First-principles data

At the PET-OMat-S (machine-learned potential) level, MoCrC2 in P63/mmc, No. 194 shows a C44 of 280.1 GPa.
At the DFT-r2SCAN level, NaCa in P4/mmm (remark: doubtful) shows an average Fermi velocity of 6.020 10⁵ m/s.
At the PET-OMat-S (machine-learned potential) level, WSi4C5 in R3m, No. 160 shows an incompressibility of 213 GPa.
According to WC, Y2HfTiO7 in Cm, No. 8 has an average volume per atom of 15.3 Å³/atom.
At the PBE+SOC level, L12 TaCo3 in Pm-3m (at 5 GPa) shows a density of states at the Fermi level of 0.786 states/eV per atom and an average Fermi velocity of 2.932 10⁵ m/s.
According to DFT-PBE, K2Sr8Si3S5 in Fmm2, No. 42 has an average volume per atom of 30.6 Å³/atom.
At the PET-OMat-S+D3(BJ) (machine-learned potential) level, RuO4 in C2/c (at 4 GPa) shows an average volume per atom of 13.2 Å³/atom.
According to DFT-PBEsol, TaCr3Si4 in R3 has a theoretical density of 7.274 g cm⁻³, a mean nearest-neighbor separation of 2.343 Å, an a of 6.566 Å, a unit-cell edge length c of 8.240 Å and a ⟨dNN⟩ (Ta site, 13-fold coordination) of 2.694 Å.
According to MACE-MPA-0 (machine-learned potential), Sr2ZrNbO6 in I4/m, No. 87 has a formation energy from the elements of -3.14 eV/atom.
According to DFT (LDA), MoC in F-43m, No. 216 has an average volume per atom of 12.3 Å³/atom.
According to DFT (LDA), InGaTe3 in Cm, No. 8 has a calculated direct band gap of 0.418 eV.
At the DFT-PBE level, Co2Ni2ZnSn11 in P2/m shows a largest on-site spin moment of 0.000 μB.